First-principles data

## Ni2GeSi (Pmc21)
PBEsol results
average volume per atom: 12.5 Å^3/atom